Task: estimate the SG4 result for MgZn₆S₆Se (space group R3m) (0.5 GPa).
Answer: CBM effective mass 0.16 mₑ